Calculations on the fourth intermediate in the aqueous cleavage of the Si-O bond of Si(NH2)2(OH)-OSiH3 (a cluster model of silicon oxynitride) by two HF (3 further explicit waters, etchant at 1 mol/L, its parts already together, associative path; at this point: adduct) with ωB97M-V/SMD//B3LYP-D4 yield a Wiberg bond index of the Si–O bond to the leaving group of 0.40, an IAO atomic charge at the Si centre of 1.84 e, a net atomic charge of the leaving O from IAO population analysis of -0.86 e and a WBI of the newly formed Si–F bond of 0.49.